- tetragonal Zn2RuZr (P4/mmm): LDA+SOC electronic density of states near the Fermi level (within about 0.2 eV) 0.604 states/eV per atom, mean carrier speed at the Fermi energy 4.665 10⁵ m/s